DFT results

## Sc2CoIn (P4/mmm)
DFT-r2SCAN results
remark: the magnetic order is undecided
magnetic moment: 0.25 μB per atom

## Tl3VO4 (I-43m), (110) surface
DFT-r2SCAN results
ionization energy: 5.82 eV

## ZrMo6O20 (P-1)
DFT-r2SCAN results
volume: 14.5 Å³ per atom

## YNiBe2 (R-3m)
DFT-r2SCAN results
density: 5.06 g/cm³
energy above competing phases: 90 meV/atom
cohesive energy: 4.30 eV/atom
states at Fermi level: 0.49 per eV per atom

## Pt2Mo-type MoNi2, spin-orbit: if heavy
DFT-r2SCAN results
resistivity at 300 K of a square wire 8 nm wide: 15.7 μΩ cm

## LiAg3Mn2O6 (C2/m), temperature: 300, grain: 50
Boltzmann equation in PET-OMat, on a structure that the potential relaxed and DFT didn't results
share of the lattice thermal conductivity that is tunnelling between modes at 300 K by the Boltzmann equation in a learned potential: 1.75 %
share of the heat-carrying phonons' scattering that is by four-phonon collisions at 300 K by the Boltzmann equation in a learned potential: 12.7 %
free path beyond which half of the heat is carried at 300 K by the Boltzmann equation in a learned potential: 49.1 nm
lattice thermal conductivity along a at 300 K by the Boltzmann equation in a learned potential: 12.84 W/(m K)
lattice thermal conductivity along b at 300 K by the Boltzmann equation in a learned potential: 13.64 W/(m K)
lattice thermal conductivity along c at 300 K by the Boltzmann equation in a learned potential: 20.84 W/(m K)

## ScPt2Zn (I4/mmm)
DFT-r2SCAN results
density: 13.29 g/cm³
energy above competing phases: -18 meV/atom
cohesive energy: 5.25 eV/atom
states at Fermi level: 0.27 per eV per atom

## Ba4O3 (R-3m)
optB86b-vdW results
volume: 25.6 Å³ per atom

## Cs2MgHg2Te4 (Ibam)
r2SCAN+rVV10, harmonic results
lowest optical phonon at Γ (negative if imaginary) by r2SCAN: -6 cm⁻¹
highest phonon at Γ without the LO shift by r2SCAN: 266 cm⁻¹
lowest phonon among the waves that double the cell (negative if imaginary) by r2SCAN: 5 cm⁻¹
most imaginary phonon (negative, or 0 if there is none) by r2SCAN: -6 cm⁻¹
top of the phonon spectrum by r2SCAN: 270 cm⁻¹

## HfCr6Ge5As (Pm)
DFT-r2SCAN results
volume: 15.0 Å³ per atom

## Cs2Cd3Te4 (Ibam)
DFT-HSE06 results
computed least direct gap: 2.45 eV
experiment: band gap = 2.45 eV (direct)

## Na2SeO3 (P21/c)
DFT-HSE06 results
computed band gap: 5.69 eV

## Be12BC5 (P-3m1)
DFT-r2SCAN results
bulk modulus: 195 GPa

## CsKSb (Pnma)
DFT-r2SCAN results
electronic permittivity by r2SCAN: 6.58

## CoMn4N5 (I4/m)
DFT-r2SCAN results
density: 6.53 g/cm³
energy above competing phases: 36 meV/atom
cohesive energy: 4.59 eV/atom
states at Fermi level: 0.19 per eV per atom

## PbCrO4 (I41/a), (101) surface, no spin
DFT-r2SCAN results
surface energy: 0.31 J/m²

## SrHfO3 (P4mm)
HSE06 with spin-orbit coupling results
share of the conduction edge's spins on one axis in HSE06: 50 %
overall share of the conduction edge's spins on one axis in HSE06: 50 %
valley splitting of the valence edge in HSE06: 0.000 meV
excess of the least direct gap over the band gap with spin-orbit coupling in HSE06: 0.20 eV

## InSe (Pnma)
r2SCAN+rVV10 results
formation energy: -0.64 eV per atom
experiment: InSe (phase not stated): formation enthalpy = -118 kJ/mol (powder, 298.15 K, uncertainty 13 kJ/mol, auxiliary data not documented, oxygen combustion calorimetry)

## MgInSe2 (P4/mmm)
r2SCAN with the coupling to phonons results
Sommerfeld coefficient γ in r2SCAN: 3.57 mJ/(mol K²)

## PdSiSe3 (C2/m), (401) surface
r2SCAN+rVV10 results
surface energy: 0.19 J/m²

## LiPr4Ga12 (Im-3m)
DFT-r2SCAN results
formation energy: -0.56 eV per atom

## NiV2O6 (P21/c), (11-1) surface
DFT-r2SCAN results
surface energy: 0.65 J/m²

## MgTeS3 (R3c), (11-23) surface
r2SCAN+rVV10 results
surface energy: 0.47 J/m²

## HoScS3 (Pnma)
Boltzmann equation in r2SCAN results
share of the lattice thermal conductivity that is tunnelling between modes at 300 K by the Boltzmann equation in r2SCAN: 14.46 %
ratio of the best direction's lattice thermal conductivity to the worst's at 300 K by the Boltzmann equation in r2SCAN: 1.22
lattice thermal conductivity in r2SCAN at 300 K in the worst direction: 1.90 W/(m K)
mean width of the phonons, as a share of their frequency, at 300 K by the Boltzmann equation in r2SCAN: 2.71 %
mean lattice thermal conductivity at 300 K by the Boltzmann equation in r2SCAN: 2.07 W/(m K)

## Ag2RhIrS4 (P-3m1), (10-10) surface
DFT-r2SCAN results
surface energy: 0.70 J/m²

## TeO3 (R-3c), (11-20) surface
DFT-r2SCAN results
surface energy: 1.40 J/m²

## CuFeS2 (I-42d), start: r²SCAN
spin-polarised G₀W₀@r2SCAN results
margin from the conduction edge up to the lowest empty d level by G0W0 from r2SCAN: 0.00 eV

## HfTiO4 (P2/c), (11-1) surface
DFT-r2SCAN results
ionization energy: 7.52 eV

## YMgAu4 (F-43m), (331) surface
DFT-r2SCAN results
surface energy: 0.86 J/m²

## V4C2P (Cmcm), spin-orbit: if heavy
anisotropic Eliashberg theory in r2SCAN results
superconducting temperature by anisotropic Eliashberg theory in r2SCAN, with any correction for spin-orbit coupling: 4.4 K

## SnGeTe2 (P21/m)
r2SCAN's bands fitted to HSE06's (with spin-orbit coupling) results
band gap of the bands used, in HSE06 with spin-orbit coupling: 0.44 eV

## CaO2 (C2/c)
r2SCAN+rVV10 results
volume: 12.5 Å³ per atom